Computed values

Calculations on RbCeTiS4 (space group P21/m) with r²SCAN+rVV10 yield an energy offset ΔE to the next same-spin valence band of 0.00 eV and an E_VBM − E_VBM(opposite spin) of 1.32 eV.
Calculations on CoSrOSe (space group P63mc, hexagonal) with r²SCAN yield an energy offset ΔE to the next same-spin valence band of 0.00 eV.
With r²SCAN+U, we obtain for PaGeMoO6 (space group P-31c, trigonal) an energy offset ΔE to the next same-spin valence band of 0.00 eV.
Calculations on PtCu2Y2SrBa2O10 (space group C2/m, monoclinic) with r²SCAN yield an energy offset ΔE to the next same-spin valence band of 0.23 eV.
Calculations on FeAgNaCl4 (space group I212121, orthorhombic) with r²SCAN+U yield an energy offset ΔE to the next same-spin valence band of 0.00 eV.
With r²SCAN+U+rVV10, we obtain for Mn2(OH)2BrCl (space group P3m1) an energy offset ΔE to the next same-spin valence band of 0.00 eV.
With r²SCAN, we obtain for NpHO (space group R-3m, rhombohedral) an energy offset ΔE to the next same-spin valence band of 0.00 eV.
Calculations on AlZnGd3S7 (space group P63, hexagonal) with r²SCAN yield an energy offset ΔE to the next same-spin valence band of 0.00 eV.
With r²SCAN+U, we obtain for weberite InNiNa2F7 an energy offset ΔE to the next same-spin valence band of 0.00 eV.
Calculations on Cu2Er2O5 (space group Pna21, orthorhombic) with r²SCAN yield an energy offset ΔE to the next same-spin valence band of 0.00 eV.
Calculations on UTl2KBr6 (space group R3, rhombohedral) with r²SCAN+U yield an energy offset ΔE to the next same-spin valence band of 0.00 eV and an E_VBM − E_VBM(opposite spin) of 1.96 eV.
With r²SCAN+U, we obtain for CsFePO4·6H2O (space group P1, triclinic) an energy offset ΔE to the next same-spin valence band of 1.92 eV and an E_VBM − E_VBM(opposite spin) of 1.46 eV.
Calculations on PrGdCu2O2S2 (space group P4mm) with r²SCAN yield an energy offset ΔE to the next same-spin valence band of 0.00 eV.
Calculations on groutite (MnO2H) with r²SCAN+U yield an energy offset ΔE to the next same-spin valence band of 0.00 eV.
Calculations on CeTeCl (space group P4/nmm, tetragonal) with r²SCAN+rVV10 yield an energy offset ΔE to the next same-spin valence band of 0.08 eV.
Calculations on CaRuB2O6 (space group R-3, rhombohedral) with r²SCAN yield an energy offset ΔE to the next same-spin valence band of 0.58 eV.
With r²SCAN+U, we obtain for Zn7Mo6O24 (space group P-1) an energy offset ΔE to the next same-spin valence band of 2.26 eV.
With r²SCAN+U, we obtain for NiRb2F4 (space group I4/mmm, tetragonal) an energy offset ΔE to the next same-spin valence band of 0.00 eV.
With r²SCAN+U, we obtain for NiCo2O4 (space group Imma) an energy offset ΔE to the next same-spin valence band of 0.01 eV.
Calculations on NpBa2Rb3S6 (space group C2/m, monoclinic) with r²SCAN+rVV10 yield an energy offset ΔE to the next same-spin valence band of 0.25 eV.
With r²SCAN+U, we obtain for WMnO3Cl2 (space group Cmcm, orthorhombic) an energy offset ΔE to the next same-spin valence band of 0.15 eV.
With r²SCAN, we obtain for WMnCa2N4 (space group Pmn21, orthorhombic) an energy offset ΔE to the next same-spin valence band of 0.00 eV.
Calculations on CeTeI (space group Pmmn, orthorhombic) with r²SCAN+rVV10 yield an energy offset ΔE to the next same-spin valence band of 0.00 eV.
Calculations on CrHg2Rb2Br4 (space group I4/mmm, tetragonal) with r²SCAN+rVV10 yield an energy offset ΔE to the next same-spin valence band of 0.39 eV.
Calculations on CrMnKF6 (space group P-31c, trigonal) with r²SCAN+U yield an energy offset ΔE to the next same-spin valence band of 0.00 eV and an E_VBM − E_VBM(opposite spin) of 2.96 eV.
With r²SCAN+U+rVV10, we obtain for Fr2AgMoCl6 (space group Fm-3m) an energy offset ΔE to the next same-spin valence band of 0.00 eV.
With r²SCAN+rVV10, we obtain for C28H24CoN4O10 (space group P-1) an energy offset ΔE to the next same-spin valence band of 0.04 eV.
With r²SCAN, we obtain for TcOF2 (space group Pnna, orthorhombic) an energy offset ΔE to the next same-spin valence band of 0.00 eV.
Calculations on EuLaNaH6 (space group P3, trigonal) with r²SCAN yield an energy offset ΔE to the next same-spin valence band of 0.00 eV and an E_VBM − E_VBM(opposite spin) of 2.88 eV.
Calculations on PaSc2Ag2S6 (space group C2/m, monoclinic) with r²SCAN yield an energy offset ΔE to the next same-spin valence band of 1.57 eV.
Calculations on MnMgGeO4 (space group Imma, orthorhombic) with r²SCAN+U yield an energy offset ΔE to the next same-spin valence band of 0.00 eV.
With r²SCAN+rVV10, we obtain for Zr2US6 (space group P-31m, trigonal) an energy offset ΔE to the next same-spin valence band of 0.63 eV.